{"formula": "MoCl5 on a fluorinated bixbyite In2O3(111) slab with 3.4 F in bridging sites per nm²", "case": "coverage 0.56 per nm², reacted: split into MoOCl4 (with O from the surface, on F and In) and Cl (on In), 1 Mo-Cl bond opened", "xc": "ωB97M-V//r2SCAN+rVV10", "remark": "not checked against measurements; other products may be lower", "reactive adsorption energy E_ads vs. gas-phase adsorbate (more negative = stronger binding) [eV]": -4.21}
{"formula": "Sn(NMe2)4 adsorbed on Ge(100)-(2×1), with one OH and one H on each dimer, and every OH on the same side of the row", "case": "coverage 0.78 per nm², reacted: SnC8H25N4O (with OH from the surface, on Ge)", "xc": "HSE06-D3//r2SCAN+rVV10", "remark": "not checked against measurements; other products may be lower", "reactive adsorption energy E_ads vs. gas-phase adsorbate (more negative = stronger binding) [eV]": -1.30}
{"formula": "Si(100)-(2×1) with one OH and one H on each dimer (OH all on the same side of the row) and adsorbed CF", "case": "coverage 0.85 per nm², reacted: its C on 2 Si, inserted into a surface bond, and in the surface 1 Si-Si bond opened", "xc": "r2SCAN+rVV10", "remark": "not checked against measurements; the surface is metastable, as it has a lower form; other products may be lower", "reactive adsorption energy E_ads vs. gas-phase adsorbate (more negative = stronger binding) [eV]": -3.62}
{"formula": "MoO2Cl2 on the clean TiO2-terminated tetragonal SrTiO3(001) surface", "case": "coverage 0.83 per nm², reacted: split into MoO2 (on O and Ti) and 2 × Cl (on Ti), 2 Mo-Cl bonds opened", "xc": "rev-vdW-DF2//r2SCAN+rVV10", "remark": "not checked against measurements; the real surface's reconstruction is left out; other products may be lower", "reactive adsorption energy E_ads vs. gas-phase adsorbate (more negative = stronger binding) [eV]": -2.93}
{"formula": "GaMe3 adsorbed on bare 4H-SiC(11-20)", "case": "coverage 0.93 per nm², reacted: split into GaC2H6 (on C) and CH3 (on Si), 1 Ga-C bond opened", "xc": "ωB97M-V//r2SCAN+rVV10", "remark": "the same calculation in r2SCAN+rVV10 missed its lab check; other products may be lower", "reactive adsorption energy E_ads vs. gas-phase adsorbate (more negative = stronger binding) [eV]": -3.45}
{"formula": "MoCl5/hydroxylated wz-ZnO(0001) with a bridging OH coverage of 5.6 nm⁻²", "case": "coverage 0.92 per nm², reacted: split into MoCl4 (on O and Zn) and Cl (on Zn), 1 Mo-Cl bond opened", "xc": "rev-vdW-DF2//r2SCAN+rVV10", "remark": "not checked against measurements; the slab has an unscreened polarization field; other products may be lower", "reactive adsorption energy E_ads vs. gas-phase adsorbate (more negative = stronger binding) [eV]": -4.77}
{"formula": "trisilylamine adsorbed on fluorinated rutile TiO2(110), with 5.2 terminal F and 5.2 bridging F per nm²", "case": "coverage 0.87 per nm², reacted: split into Si3NH7F2 (with F2 from the surface, unbound) and H2 (unbound), 2 Si-H bonds opened and 1 H-H bond formed", "xc": "rev-vdW-DF2//r2SCAN+rVV10", "remark": "not checked against measurements; electrons probably enter the slab's conduction band, so it's sensitive to the cell and method; depends on the slab's thickness; the surface is metastable, as it has a lower form; other products may be lower", "reactive adsorption energy E_ads vs. gas-phase adsorbate (more negative = stronger binding) [eV]": -2.93}
{"formula": "SOCl2 adsorbed on bare monoclinic HfO2(-111)", "case": "coverage 0.76 per nm², reacted: split into SOCl (on Hf and O) and Cl (on Hf), 1 S-Cl bond opened", "xc": "HSE06-D3//r2SCAN+rVV10", "remark": "not checked against measurements; other products may be lower", "reactive adsorption energy E_ads vs. gas-phase adsorbate (more negative = stronger binding) [eV]": -3.24}
{"formula": "F2 adsorbed on GaN(0001) with NH2 on 3/4 of the top Ga atoms and NH3 on the remaining 1/4", "case": "coverage 0.95 per nm², reacted: split into F (unbound) and F (on Ga), 1 F-F bond opened", "xc": "ωB97M-V//r2SCAN+rVV10", "remark": "not checked against measurements; the slab has an unscreened polarization field; other products may be lower", "reactive adsorption energy E_ads vs. gas-phase adsorbate (more negative = stronger binding) [eV]": -5.19}
{"formula": "N adsorbed on the clean m-WO3(001) surface", "case": "coverage 0.92 per nm², reacted: NO (with O from the surface, on W)", "xc": "rev-vdW-DF2//r2SCAN+rVV10", "remark": "not checked against measurements; other products may be lower", "reactive adsorption energy E_ads vs. gas-phase adsorbate (more negative = stronger binding) [eV]": -2.44}
{"formula": "acetylacetone (enol) adsorbed on bare α-Al2O3(1-102)", "case": "coverage 0.82 per nm², reacted: split into C5H7O2 (on Al) and H (on O), 1 O-H bond opened", "xc": "ωB97M-V//r2SCAN+rVV10", "remark": "other products may be lower", "reactive adsorption energy E_ads vs. gas-phase adsorbate (more negative = stronger binding) [eV]": -3.15}
{"formula": "O3 adsorbed on GaAs(110), with one OH on each top Ga and one H on each top As", "case": "coverage 0.74 per nm², reacted: O3H (with H from the surface, on As)", "xc": "RPBE-D3//r2SCAN+rVV10", "remark": "not checked against measurements; the surface is metastable, as it has a lower form; other products may be lower", "reactive adsorption energy E_ads vs. gas-phase adsorbate (more negative = stronger binding) [eV]": -1.90}
{"formula": "Ti(NMe2)4 adsorbed on fluorinated rutile SnO2(110), with 4.7 terminal F and 4.7 bridging F per nm²", "case": "coverage 0.78 per nm², reacted: its Ti on 2 F, rearranged, and in the adsorbate 1 Ti-N bond opened and 1 N-N bond formed", "xc": "r2SCAN+rVV10", "remark": "not checked against measurements; electrons probably enter the slab's conduction band, so it's sensitive to the cell and method; depends on the slab's thickness; other products may be lower", "reactive adsorption energy E_ads vs. gas-phase adsorbate (more negative = stronger binding) [eV]": -2.61}
{"formula": "MoF6 adsorbed on the clean Ta(110) surface", "case": "coverage 0.81 per nm², reacted: split into MoF4 (on Ta) and 2 × F (on Ta), 2 Mo-F bonds opened", "xc": "rev-vdW-DF2", "remark": "the same calculation in r2SCAN+rVV10 missed its lab check; other products may be lower", "reactive adsorption energy E_ads vs. gas-phase adsorbate (more negative = stronger binding) [eV]": -7.05}
{"formula": "H2O2 adsorbed on fluorinated bixbyite Y2O3(111), with 3.1 bridging F per nm²", "case": "coverage 0.52 per nm², reacted: split into O2H (on Y) and H (on O), 1 O-H bond opened", "xc": "r2SCAN+rVV10", "remark": "not checked against measurements; other products may be lower", "reactive adsorption energy E_ads vs. gas-phase adsorbate (more negative = stronger binding) [eV]": -2.30}
{"formula": "MoF6 on the clean Ti-terminated TiN(111) surface", "case": "coverage 1.08 per nm², reacted: split into MoF2 (on Ti) and 4 × F (on Ti), 4 Mo-F bonds opened", "xc": "r2SCAN+rVV10", "remark": "this method missed its lab check; the slab's magnetism is unchecked; the slab's magnetism is probably much exaggerated; other products may be lower", "reactive adsorption energy E_ads vs. gas-phase adsorbate (more negative = stronger binding) [eV]": -12.02}